{"compound": "As2NbSi2Ta", "space_group": "P4mm", "method": "r2SCAN meta-GGA", "states at the Fermi level [per eV per atom]": 0.22}
{"compound": "B2Ir5NiSc2", "space_group": "P4/mbm", "method": "r2SCAN meta-GGA", "states at the Fermi level [per eV per atom]": 0.31}
{"compound": "TiVMnCo", "space_group": "P4mm", "method": "r2SCAN meta-GGA", "resistivity times mean free path along worst axis [×10⁻¹⁶ Ω m²]": 13.2, "spin polarisation of current [%]": 36}
{"compound": "Ta2Nb5W", "space_group": "I4/mmm", "method": "r2SCAN meta-GGA", "elastic constant (C11) [GPa]": 251, "elastic constant (C12) [GPa]": 187, "elastic constant (C13) [GPa]": 154, "elastic constant (C33) [GPa]": 282, "elastic constant (C44) [GPa]": 29.1, "elastic constant (C66) [GPa]": 64.5}
{"compound": "Al2Fe3Ge", "space_group": "P6_3/mmc", "method": "r2SCAN meta-GGA", "unscreened plasma energy of free electrons [eV]": 2.22, "lowest plasmon [eV]": 19.03, "sunlight absorbed by an opaque piece [%]": 47, "daylight through a 10 nm film [%]": 19, "width of hyperbolic range [eV]": 0.00, "mean interband ε2 from 800 to 2500 nm": 30}
{"compound": "BrCuIO2Sr2", "space_group": "I4mm", "method": "r2SCAN+rVV10", "formation energy [eV/atom]": -2.12}
{"compound": "Fe2In2O7", "space_group": "Fd-3m", "method": "r2SCAN+U", "interband ε2 (3 eV)": 6.0, "interband ε2 (5 eV)": 5.5}
{"compound": "monoclinic AlNbO4", "space_group": "C2/m", "method": "r2SCAN meta-GGA", "hole mass (along b) [m_e]": 3.1, "hole mass (at 13° from the normal to the ab plane) [m_e]": 3.9, "hole mass (at 13° from a) [m_e]": 6.5}
{"compound": "BaPdSr3", "space_group": "Pc", "method": "r2SCAN+rVV10", "mean Bader basin volume (Ba) [Å³]": 50.8, "mean Bader basin volume (Sr) [Å³]": 44.7, "mean Bader basin volume (Pd) [Å³]": 52.4}
{"compound": "ClEuI", "space_group": "Pnma", "method": "r2SCAN+rVV10", "nearest neighbours (Eu–Cl) [Å]": 2.97, "nearest neighbours (Eu–I) [Å]": 3.41}
{"compound": "B2Fe2Ta", "space_group": "P2_1/m", "method": "r2SCAN meta-GGA", "mean Bader charge (Ta) [e]": 1.51, "mean Bader charge (Fe) [e]": 0.03, "mean Bader charge (B) [e]": -0.79}
{"compound": "Hf5C4N", "space_group": "Immm", "method": "r2SCAN meta-GGA", "colour CIELAB (L*)": 67, "colour CIELAB (a*)": 0.00, "colour CIELAB (b*)": 2, "colour CIELAB (C*)": 2}
{"compound": "Au3CuLa2", "space_group": "Fmmm", "method": "r2SCAN meta-GGA", "calculated band gap with spin-orbit coupling [eV]": 0.00}
{"compound": "Cl4HTl3", "space_group": "Pmn2_1", "method": "r2SCAN+rVV10", "nearest neighbours (H–Cl) [Å]": 1.56, "nearest neighbours (Tl–Cl) [Å]": 2.84}
{"compound": "Pt5Rh6V", "space_group": "Cmmm", "method": "r2SCAN meta-GGA", "nearest neighbours (Rh–Pt) [Å]": 2.61, "nearest neighbours (V–Rh) [Å]": 2.66, "nearest neighbours (Pt–Pt) [Å]": 2.71}
{"compound": "Cs2I6O18Zr", "space_group": "R-3", "method": "r2SCAN meta-GGA", "bulk modulus [GPa]": 24}